DFT results

Compound & Symmetry & Case & Method & Remark & Result \\
\hline
MnAl5 & P-62m & +1.5% biaxial strain in the (0001) plane & r2SCAN & doubtful & energy relative to the unstrained structure 5.685 meV/atom \\
Hg$_{4}$Zn$_{2}$Se$_{5}$Te & P3m1, #156 & +3% biaxial strain parallel to (10$\bar{1}$0) & PBEsol & - & energy relative to the unstrained structure 11.33 meV/atom; mean biaxial stress (tension positive) 2.238 GPa \\
GaIn$_{4}$PAs$_{4}$ & R3m, #160 & +3% biaxial strain parallel to (0001) & r2SCAN & - & energy relative to the unstrained structure 18.32 meV/atom; mean biaxial stress (tension positive) 3.484 GPa \\
SnInF$_{5}$ & Immm, #71 & -1.5% biaxial strain parallel to (001) & r²SCAN+SOC & - & energy relative to the unstrained structure 3.159 meV/atom; mean biaxial stress (tension positive) -1.720 GPa \\
ZnAl2SnO6 & P-3m1 & +1.6% biaxial strain in the (0001) plane & vdW-DF2 & - & energy relative to the unstrained structure 5.584 meV/atom; mean biaxial stress (tension positive) 4.522 GPa \\
W$_{3}$Se$_{2}$Te$_{4}$ & P$\bar{6}$m2, #187 & uniaxially strained by -0.8% along [0001] & r²SCAN+rVV10 & - & energy relative to the unstrained structure 0.209 meV/atom; applied uniaxial stress (σ > 0 for tension) -0.347 GPa \\
Ga$_{4}$B$_{2}$As$_{3}$Sb$_{3}$ & P3m1, #156 & +1.5% biaxial strain parallel to (0001) & PBEsol+D3(BJ) & - & energy relative to the unstrained structure 3.871 meV/atom; mean biaxial stress (tension positive) 1.978 GPa \\
ZnS & P6$_{3}$mc, #186 & +3% biaxial strain parallel to (0001) & r2SCAN & - & energy relative to the unstrained structure 16.92 meV/atom; mean biaxial stress (tension positive) 4.431 GPa \\
InNa$_{3}$P$_{2}$ & Ibam, #72 & -1% biaxial strain parallel to (001) & PBEsol & - & energy relative to the unstrained structure 0.594 meV/atom; mean biaxial stress (tension positive) -0.390 GPa \\
ZnHgS$_{2}$ & Pna2$_{1}$, #33 & -1% biaxial strain parallel to (001) & optB88-vdW & - & energy relative to the unstrained structure 1.526 meV/atom; mean biaxial stress (tension positive) -1.036 GPa \\
wurtzite InSb & P63mc & -0.75% uniaxial strain along [0001] & LDA & - & energy relative to the unstrained structure 0.456 meV/atom; applied uniaxial stress (σ > 0 for tension) -0.620 GPa \\
rock-salt SrO & Fm-3m & +2.4% biaxial strain in the (110) plane & PBEsol & - & energy relative to the unstrained structure 10.87 meV/atom; mean biaxial stress (tension positive) 4.291 GPa \\
AlInCuLiTe$_{4}$ & I$\bar{4}$, #82 & uniaxially strained by +2% along [110] & PET-MAD-S 1.6 (machine-learned potential) & - & energy relative to the unstrained structure 1.622 meV/atom; applied uniaxial stress (σ > 0 for tension) 0.876 GPa \\
SiGe$_{3}$ & R3m, #160 & -1.5% biaxial strain parallel to (0001) & PBEsol & - & energy relative to the unstrained structure 5.798 meV/atom; mean biaxial stress (tension positive) -2.888 GPa \\
Cu$_{5}$Au$_{3}$ & Cmmm, #65 & -2.4% biaxial strain parallel to (001) & MACE-MPA-0 (machine-learned potential) & - & energy relative to the unstrained structure 7.091 meV/atom; mean biaxial stress (tension positive) -3.499 GPa \\
Mg$_{2}$SeTe & I$\bar{4}$2d, #122 & +0.75% biaxial strain parallel to (100) & r2SCAN & - & energy relative to the unstrained structure 0.430 meV/atom; mean biaxial stress (tension positive) 0.311 GPa \\
ZnGa2STe2Se & P1 & -0.8% biaxial strain in the (100) plane & r2SCAN & - & energy relative to the unstrained structure 0.827 meV/atom; mean biaxial stress (tension positive) -0.629 GPa \\
Ba3V2O8 & R-3m & -1.5% uniaxial strain along [1-100] & PBEsol & - & energy relative to the unstrained structure 0.880 meV/atom; applied uniaxial stress (σ > 0 for tension) -1.212 GPa \\
GaAl3N4 & P-4m2 & +1% biaxial strain in the (100) plane & PBEsol & - & energy relative to the unstrained structure 2.812 meV/atom; mean biaxial stress (tension positive) 4.305 GPa \\
GeSi7 & Cm & -1.6% biaxial strain in the (001) plane & GFN1-xTB (tight binding) & - & energy relative to the unstrained structure 5.447 meV/atom; mean biaxial stress (tension positive) -2.483 GPa \\
MoTa$_{4}$ & R$\bar{3}$m, #166 & uniaxially strained by +0.75% along [11$\bar{2}$0] & EAM (force field) & - & energy relative to the unstrained structure 0.661 meV/atom; applied uniaxial stress (σ > 0 for tension) 1.624 GPa \\
Li$_{3}$PTeSe$_{3}$ & Cm, #8 & +1.5% biaxial strain parallel to (100) & BLYP & - & energy relative to the unstrained structure 1.539 meV/atom; mean biaxial stress (tension positive) 0.659 GPa \\
Al$_{3}$B$_{2}$As$_{5}$ & R3m, #160 & +1.2% biaxial strain parallel to (10$\bar{1}$0) & PET-OMat-S (machine-learned potential) & - & energy relative to the unstrained structure 2.993 meV/atom; mean biaxial stress (tension positive) 2.038 GPa \\
C & Fd-3m & -1.5% biaxial strain in the (110) plane & LCBOP (force field) & - & energy relative to the unstrained structure 10.40 meV/atom; mean biaxial stress (tension positive) -20.47 GPa \\
MoPt & Pmma & -1% uniaxial strain along [001] & MEAM (force field) & - & energy relative to the unstrained structure 1.348 meV/atom; applied uniaxial stress (σ > 0 for tension) -3.005 GPa \\
Ga$_{2}$In$_{2}$Ba & I4/mmm, #139 & +2.4% biaxial strain parallel to (110) & PET-MAD-S 1.6 (machine-learned potential) & - & energy relative to the unstrained structure 7.899 meV/atom; mean biaxial stress (tension positive) 1.935 GPa \\
Li2CdSiSe4 & I-4 & -0.8% uniaxial strain along [100] & PET-OMat-S (machine-learned potential) & - & energy relative to the unstrained structure 0.157 meV/atom; applied uniaxial stress (σ > 0 for tension) -0.247 GPa \\
MgZnO2 & P4/mmm & +0.5% uniaxial strain along [110] & PBEsol+D3(BJ) & - & energy relative to the unstrained structure 0.222 meV/atom; applied uniaxial stress (σ > 0 for tension) 1.550 GPa \\
cubic CdS & F$\bar{4}$3m, #216 & +2% strain along [001], no Poisson relaxation & r2SCAN & - & energy relative to the unstrained structure 2.306 meV/atom; applied uniaxial stress (σ > 0 for tension) 1.438 GPa \\
Pb$_{4}$S$_{2}$SeTe & P4mm, #99 & uniaxially strained by +1.5% along [100] & PET-OMAD-S (machine-learned potential) & - & energy relative to the unstrained structure 0.737 meV/atom; applied uniaxial stress (σ > 0 for tension) 0.558 GPa \\
Pb6CdSe7 & I4/mmm & +0.5% biaxial strain in the (110) plane & PBEsol & - & energy relative to the unstrained structure 0.598 meV/atom; mean biaxial stress (tension positive) 0.686 GPa \\
Ruddlesden-Popper Fe$_{2}$Sr$_{3}$O$_{6}$ & I4/mmm, #139 & +4.5% shear, axes [001] and [110] & PET-OMat-S (machine-learned potential) & not the ground state & energy relative to the unstrained structure 4.791 meV/atom; shear stress τ 2.382 GPa \\